DFT results

crystal; space group; case; functional; remark; result
diamond cubic silicon; Fd-3m; substitutional sulfur neighboring substitutional zinc (SSi–ZnSi), in its lowest form at each charge; HSE06; -; "relaxation volume ΔV_rel of the 0 charge state 1.1 Å³; formation energy sensitivity to equibiaxial tensile strain in the (001) plane for the defect with charge 0, ∂E_form/∂ε -8 meV/%; strain coefficient of the formation energy for uniaxial stress along [110], tension positive, charge state q = 0 -4 meV/%"
polar orthorhombic ZrO2 (space group 29) with a cation-site Ce fraction of 12.5%; -; (111) film at -2% biaxial strain, one quasi-random Zr28Ce4O64 cell, uniform polarization reversal with the polar and spacer layers swapping roles; PBEsol; "the same calculation in r2SCAN+rVV10 missed its lab check; real films switch at far lower fields"; "Ec,int from the path's maximum slope, forward direction 4.1 MV/cm; intrinsic switching field from the maximum slope of the energy path, backward 4.9 MV/cm"
hydroxylated (0001) surface of α-Al2O3 with a bridging OH density of 15.3 nm⁻²; -; "reaction O-AlMeCl* + O3 → O-AlCl(CH2-OOOH)* (oxidant's insertion; following O-H* + AlMe2Cl → O-AlMeCl* + CH4; the grafted Al is bonded to one O and two OH of the surface), 1.37 nm² cell"; transition-state theory on r2SCAN+rVV10; "not checked against measurements; a barrierless path may exist; one determinant describes ozone poorly"; "log10(rate/s⁻¹) per free site from the gas at 1 Torr, 200 °C 4.6; log10(rate/s⁻¹) per free site from the gas at 1 Torr, 300 °C 4.1; log10(rate/s⁻¹) per free site from the gas at 1 Torr, 400 °C 3.8; log10 of the surface reaction rate constant in s⁻¹, starting from the adsorbed state, at 100 °C 9.8; log10 of the surface reaction rate constant in s⁻¹, starting from the adsorbed state, at 200 °C 10.4; log10 of the surface reaction rate constant in s⁻¹, starting from the adsorbed state, at 300 °C 10.7"
RhCl3* ⟶ RhCl2* + Cl* on a 15.2 nm⁻² H-precovered, Si-terminated RhSi(011) surface (MnP type, b < a < c); -; 1.58 nm² cell; harmonic transition-state theory on optB88-vdW//rev-vdW-DF2; "the same calculation in rev-vdW-DF2 missed its lab check on clean surfaces' barriers; the saddle has no imaginary mode on a rigid slab; may be too fast, as any rise to the separated fragments isn't counted"; decadic logarithm of the reactive sticking coefficient at 300 °C in the absence of blocking by the layer 0.0
a-In–Ga–Zn–O with cation ratio In:Ga:Zn = 3:2:1; -; O atom (bonded to 2 In and 1 Ga at 1.86 to 2.12 Å), defect-free, quenched sample 7; r²SCAN; "such values missed their lab check; a learned potential made the glass"; "¹⁷O quadrupole coupling C_Q (eQV_zz/h) 5.88 MHz; η (EFG) 0.36"
gas-phase ligand exchange NiCl2 + (CH3)3CNH2 → Ni((CH3)3CNH)Cl + HCl; -; -; r2SCAN-D4//ωB97X-D3(BJ); the same calculation in ωB97M-V missed its lab check on transition metals' reaction enthalpies; ΔrH(298 K) 54.6 kJ mol⁻¹
a-In-Zn-O (cation ratio In:Zn = 1:2); -; "O atom (bonded to 1 In and 3 Zn; 3.78 Å from the defect) at an O vacancy holding one H (charge -1; as H on metal; the missing O was bonded to 1 In and 3 Zn; nearest metals Zn at 1.9 Å, Zn at 2.1 Å, In at 2.3 Å, Zn at 2.4 Å and Zn at 2.8 Å)"; LAK on r2SCAN geometries; "such values missed their lab check; a learned potential made the glass; it may ionize in a larger cell; metals trap two of the electrons, and in HSE06 such forms are almost never as stable as charge +1"; ¹⁷O quadrupole coupling C_Q (eQV_zz/h) 3.56 MHz
SiO2 on polar Al0.25Ga0.75N surfaces; -; "Al atom (bonded to 4 N at 1.79 to 1.90 Å; 1.8 Å from the defect's centre; 1.5 Å into the Al0.25Ga0.75N from the interface at the N face (000-1) of Al0.25Ga0.75N) at an N dangling bond (backed by two Ga and one Al) (charge -1; 1.0 Å into the Al0.25Ga0.75N from the interface at the N face (000-1) of Al0.25Ga0.75N) in a stack"; HSE06 ΔSCF; "atoms' shifts narrowly missed their lab check; one small model of the interface; the frozen core made Al's shifts 12% off in test molecules"; Al 2p binding energy shift with respect to the same atom without the defect -1.19 eV
protolytic ligand substitution of ZrCl4(g) with CH3CH(CH3)OH(g) that produces Zr(CH3CH(CH3)O)Cl3(g) and releases HCl(g); -; -; ωB97X-D3(BJ); -; "singlet TS entropy relative to isolated reactants (T = 298 K, p = 1 bar) -163.4 J/(mol K); zero-point energy of the singlet transition state relative to the separated reactants -10.1 kJ mol⁻¹"
titanium aluminide; P4/mmm; L10 structure, in compression along [100], other stresses relaxed; r²SCAN; run without spin, though a magnetic state lies lower at the highest stress; "shortest Ti–Al bond length at peak stress among bonds present in the unstrained crystal 2.77 angstrom; d_max(Ti–Al) at peak stress over pairs that are neighbors at zero strain 3.02 angstrom; d_min(Ti–Ti) at peak stress (neighbor pairs of the unstrained lattice) 2.71 angstrom; maximum Ti-Ti distance at maximum stress among pairs that are neighbors at zero strain 2.71 angstrom; d_min(Al–Al) at peak stress (neighbor pairs of the unstrained lattice) 2.71 angstrom; maximum Al-Al distance at maximum stress among pairs that are neighbors at zero strain 2.71 angstrom"
GaAlSb2; P-4m2; nitrogen substituting for antimony (NSb), an ordered alloy; r2SCAN+rVV10 with HSE06 band edges; a charge may not be stable; minimum stable charge q_min -2 e
Ru; P63/mmc; randomly placed Sb atoms on Ru sites, 12.0 per 100 lattice sites; r2SCAN on PBEsol geometries; -; DOS at EF 0.80 states/(eV atom)